Compound  Symmetry  Case  Theory  Remark  Ballistic conductance per unit width for a Fermi level shift of -0.2 eV [G₀/nm]  Ballistic conductance per unit width for a Fermi level shift of -0.1 eV [G₀/nm]  Ballistic conductance per unit width for a Fermi level shift of +0.1 eV [G₀/nm]  Ballistic conductance per unit width for a Fermi level shift of +0.2 eV [G₀/nm]
AlRu  #221  freestanding (100) thin film (t = 0.75 nm), conduction along [011] at 300 K, ordered array of 5.6 oxygen adatoms per nm² on the upper face of 5 atomic layers ending in aluminum on both sides  RPBE on rescaled r2SCAN geometries  not checked against measurements  5.87  5.94  4.69  4.03